Simulation summary

TiN(001)/m-HfO2(010)/TiN(001) stack with 7.5 extra O atoms per nm², Hf atom (bonded to 6 O at 2.06 to 2.19 Å; 2.5 Å from the defect's centre; 3.0 Å into the monoclinic HfO2(010) from the electrode's outer plane) at C on O's site (1.0 Å outside the electrode's outer plane) in a stack by r²SCAN ΔSCF (remark: atoms' shifts narrowly missed their lab check; one small model of the interface; includes a wider rearrangement of the stack; atoms move off their sites; the oxide's binding energies are probably too high) => offset of the solid's Fermi-referenced Hf 4f binding energy from the vacuum-referenced Hf 4f ionization energy of gaseous HfF4 -8.87 eV